ε-Cu3Sn (space group Pmmn), -2.4% biaxial strain in the (001) plane; r²SCAN+rVV10; density of states within about 0.2 eV of the Fermi level 0.253 states/eV per atom; energy relative to the unstrained cell 8.827 meV/atom; mean in-plane stress, positive in tension -4.098 GPa
SnPtSe4 (space group C2/m); LDA; density of states within about 0.2 eV of the Fermi level 0.149 states/eV per atom
ZrWSi (space group P-62m); r2SCAN; density of states within about 0.2 eV of the Fermi level 0.947 states/eV per atom
Hf4VCN4 (space group R3m); TPSS; density of states within about 0.2 eV of the Fermi level 0.460 states/eV per atom; spin polarisation near the Fermi level 37.84 %; largest spin moment on one atom 1.183 μB
vanadium disilicide (VSi2) (space group I4/mmm); PBEsol; density of states within about 0.2 eV of the Fermi level 0.413 states/eV per atom; mean Fermi velocity 4.951 10⁵ m/s
Ni6Si2Ge (space group P-6), at 15 GPa; PBEsol; density of states within about 0.2 eV of the Fermi level 0.399 states/eV per atom
AgInH2O2 (space group Amm2); rev-vdW-DF2; density of states within about 0.2 eV of the Fermi level 0.007 states/eV per atom
ordered Ga0.5Al0.5 (space group Aem2); PBE+D3(BJ); density of states within about 0.2 eV of the Fermi level 0.158 states/eV per atom
Pb2Si3C2Ge3 (space group R3m); PBE; density of states within about 0.2 eV of the Fermi level 0.210 states/eV per atom
TaW3Mo2 (space group Amm2); PBEsol; density of states within about 0.2 eV of the Fermi level 0.440 states/eV per atom
PbBi (space group P4/mmm), on the lattice of NaBi; optB88-vdW; density of states within about 0.2 eV of the Fermi level 0.497 states/eV per atom
InAlNSb (space group R3m); PBE; density of states within about 0.2 eV of the Fermi level 0.243 states/eV per atom
MgIn (space group Pm-3m); AM05; density of states within about 0.2 eV of the Fermi level 0.405 states/eV per atom; mean Fermi velocity 15.01 10⁵ m/s
Ga2AlP3 (space group P-3m1); r2SCAN; density of states within about 0.2 eV of the Fermi level 0.456 states/eV per atom
HfZrTiN3 (space group Imm2), +1.6% [100] uniaxial strain, lateral dimensions fixed; r²SCAN+rVV10; density of states within about 0.2 eV of the Fermi level 0.390 states/eV per atom
HfRuCrN3 (space group I4mm); PBEsol; density of states within about 0.2 eV of the Fermi level 0.439 states/eV per atom; spin polarisation near the Fermi level 58.63 %; largest spin moment on one atom 2.565 μB
HfZrMo4 (space group F-43m), at 15 GPa; PBE; density of states within about 0.2 eV of the Fermi level 0.534 states/eV per atom
Ru4Cu3Al3 (space group C2/m), -1.5% biaxial strain in the (001) plane; r2SCAN; density of states within about 0.2 eV of the Fermi level 0.687 states/eV per atom; energy relative to the unstrained cell 3.440 meV/atom; mean in-plane stress, positive in tension -2.842 GPa
TaVMoSi6 (space group P2), P = 6 GPa; PBE; density of states within about 0.2 eV of the Fermi level 0.402 states/eV per atom
Cu2HfVO4 (space group P4/mmm), P = 16 GPa; PBEsol; density of states within about 0.2 eV of the Fermi level 0.325 states/eV per atom; spin polarisation near the Fermi level 36.58 %; largest spin moment on one atom 2.006 μB
ordered TiSi0.75Ge0.25 (space group P2/m), uniaxially strained by -1.5% along [100]; LDA; density of states within about 0.2 eV of the Fermi level 0.534 states/eV per atom
AgCu2Ge (space group Pm), -1.5% uniaxial strain along [010]; RPBE; density of states within about 0.2 eV of the Fermi level 0.265 states/eV per atom
RuCo3 (space group R-3m); PBEsol; density of states within about 0.2 eV of the Fermi level 1.362 states/eV per atom; mean Fermi velocity 3.019 10⁵ m/s; spin polarisation near the Fermi level -34.48 %; largest spin moment on one atom 1.624 μB
ordered Hf0.5Zr0.5N (space group P4/mmm); MS2; density of states within about 0.2 eV of the Fermi level 0.309 states/eV per atom; mean Fermi velocity 10.13 10⁵ m/s
CrWN2 (space group Pmm2), uniaxially strained by +2% along [010]; r2SCAN; density of states within about 0.2 eV of the Fermi level 0.658 states/eV per atom; mean Fermi velocity 3.235 10⁵ m/s; energy relative to the unstrained cell 6.727 meV/atom; uniaxial stress, positive in tension 11.79 GPa
La2NiAlO6 (space group P4/mmm); PBE (remark: doubtful); density of states within about 0.2 eV of the Fermi level 0.100 states/eV per atom; spin polarisation near the Fermi level 0.85 %; largest spin moment on one atom 0.175 μB
HfZrTi2Si4 (space group Pmmm), P = 10 GPa; vdW-DF; density of states within about 0.2 eV of the Fermi level 0.513 states/eV per atom
IrNi3Ge2Si2 (space group Pm); LDA; density of states within about 0.2 eV of the Fermi level 0.278 states/eV per atom
CoCu (space group P-6m2), keeping the CoPd lattice; PBE; density of states within about 0.2 eV of the Fermi level 1.098 states/eV per atom; mean Fermi velocity 2.958 10⁵ m/s; spin polarisation near the Fermi level -68.83 %; largest spin moment on one atom 1.754 μB
GaBAsSb (space group Pmm2); PBEsol; density of states within about 0.2 eV of the Fermi level 0.059 states/eV per atom
YAl2 (space group Fd-3m); PBEsol; density of states within about 0.2 eV of the Fermi level 0.598 states/eV per atom
Ta3Nb2C5 (space group Cm), on the lattice of Ta3Nb2N5; PBEsol; density of states within about 0.2 eV of the Fermi level 0.706 states/eV per atom